Calculated properties

We ran PBEsol on WCo2Ni [#123] and found that its average Fermi velocity is 2.374 10⁵ m/s, its G_VRH is 149.9 GPa, its Hill-averaged Young's modulus is 385.0 GPa, its C11 is 445.2 GPa, its C12 is 208.6 GPa and its C13 is 231.7 GPa.
When NiAs-type ScTe [P63/mmc] (+2% uniaxial strain along [1-100]) is calculated with HSE06 (remark: doubtful), the average Fermi velocity is 4.561 10⁵ m/s.
We ran r2SCAN+SOC on HfCu2Zn [P4/mmm] (on the lattice of HfIr2Zn) (remark: doubtful) and found that its average Fermi velocity is 3.893 10⁵ m/s.
When FePdPt2 [#123] (-0.75% [110] uniaxial strain) is calculated with N12 (remark: doubtful), the average Fermi velocity is 2.649 10⁵ m/s and the spin polarization ratio near the Fermi energy is -52.66 %.
We ran PBEsol on CuAg2Al [#139] (remark: doubtful) and found that its average Fermi velocity is 12.02 10⁵ m/s.
When Pd2InSn [#123] is calculated with WC (remark: doubtful), the average Fermi velocity is 8.143 10⁵ m/s.
When TiAu2Ga [#225] is calculated with PBEsol, the average Fermi velocity is 4.170 10⁵ m/s, the C11 is 150.7 GPa, the C12 is 154.2 GPa and the C44 is 59.90 GPa.
We ran r²SCAN on B2 IrAl ((110) biaxial strain, ε = +1.5%) (remark: doubtful) and found that its average Fermi velocity is 3.636 10⁵ m/s.
When AgInTe2 [#166] is calculated with PBEsol, the average Fermi velocity is 6.858 10⁵ m/s, the G_VRH is 24.87 GPa, the Hill-averaged Young's modulus is 65.85 GPa, the C11 is 94.43 GPa, the C12 is 42.87 GPa and the C13 is 50.24 GPa.
When Ba2SrNa [#216] is calculated with rMS-RPBEl (remark: doubtful), the average Fermi velocity is 2.513 10⁵ m/s.
We ran r²SCAN on B2 MnPd [Pm-3m] (+5.4% shear strain between [110] and [001]) (remark: not the ground state; doubtful) and found that its average Fermi velocity is 5.608 10⁵ m/s.
When ordered BaSi0.5Ge0.5 [#38] is calculated with MS2 (remark: doubtful), the average Fermi velocity is 2.829 10⁵ m/s.
We ran r²SCAN on Zr2AuCu [#123] and found that its average Fermi velocity is 2.615 10⁵ m/s, its polarization-averaged intraband plasma energy is 4.035 eV, its ħω_p,ab is 3.866 eV, its Drude ħω_p (c-axis component) is 4.355 eV, its ⟨ρλ⟩ (orientational average) is 11.58 10⁻¹⁶ Ω m² and its bulk resistivity × MFP, basal plane is 13.50 10⁻¹⁶ Ω m².
We ran r²SCAN on AuCuAg [#156] (remark: doubtful) and found that its average Fermi velocity is 11.22 10⁵ m/s.
When L1₂-ordered Pd3Ag is calculated with LDA+SOC (remark: doubtful), the average Fermi velocity is 2.976 10⁵ m/s.
We ran HSE06 on Sr2Cu [#225] (lattice parameters set to Sr2Rh values) and found that its average Fermi velocity is 5.446 10⁵ m/s.
When Al2ScSn [P4/mmm] (on the lattice of Mg2ScSn) is calculated with WC+SOC (remark: doubtful), the average Fermi velocity is 5.516 10⁵ m/s.
We ran SG4 on Sc2AgGa [#123] (remark: doubtful) and found that its average Fermi velocity is 2.843 10⁵ m/s.
We ran LDA on Mg2PtZn [#123] (remark: doubtful) and found that its average Fermi velocity is 10.49 10⁵ m/s.
We ran HSE06 on Ta2MoGa [#123] (remark: doubtful) and found that its average Fermi velocity is 4.502 10⁵ m/s.
When InSn [#59] is calculated with SG4 (remark: doubtful), the average Fermi velocity is 9.594 10⁵ m/s.
We ran r²SCAN on ordered In0.5Ga0.5Sb [#10] (lattice parameters set to InAuSb2 values) (remark: doubtful) and found that its average Fermi velocity is 8.777 10⁵ m/s.
When TiZrZn2 [Fm-3m] is calculated with PBEsol (remark: doubtful), the average Fermi velocity is 2.785 10⁵ m/s.
When PtCuAl2 [P-6m2] is calculated with PBEsol (remark: doubtful), the average Fermi velocity is 6.783 10⁵ m/s.